{"formula": "LaAuZn2Al", "sg": "Imm2", "xc": "HSE06 hybrid DFT", "theoretical energy band gap [eV]": 0.00}
{"formula": "vanadium disulfide", "sg": "R3m", "case": "under uniaxial strain of -1.2% in the [1-100] direction", "xc": "r2SCAN+rVV10", "density of states N(E) averaged over approximately E_F ± 0.2 eV [states/eV per atom]": 0.210, "average band velocity magnitude at E_F [10⁵ m/s]": 1.471, "spin polarization near the Fermi level [%]": -72.05, "max. atomic spin moment m_s [μB]": 0.955, "energy relative to the unstrained structure [meV/atom]": 1.314, "σ (uniaxial, tension positive) [GPa]": -1.995}